Q: What does harmonic transition-state theory on rev-vdW-DF2 give for SiH4* → SiH3* + H*, Ru(0001), 3.1 Me-amd nm⁻² precoverage (1.59 nm² cell, Me-amd: N,N'-dimethylacetamidinate) (remark: this method missed its lab check on clean surfaces' barriers; any barrier to entering the layer is left out)?
A: The base-10 logarithm of the reaction probability per incident gas molecule at 300 °C, if not blocked by the layer is 0.0.

Q: What does harmonic transition-state theory on optB88-vdW//rev-vdW-DF2 give for *MoCl5 → *MoCl4 + *Cl on Mo(321) predosed with chlorine to 7.2 atoms nm⁻² (surface cell area 1.11 nm²) (remark: the same calculation in rev-vdW-DF2 missed its lab check on clean surfaces' barriers; the barrier may be too high, as the path starts above the reactants' lowest state; the layer rearranges into a higher form than its reference, and a lower one may exist; any barrier to entering the layer is left out; no saddle was found on the path)?
A: The base-10 logarithm of the reaction probability per incident gas molecule at 300 °C, if not blocked by the layer is 0.0.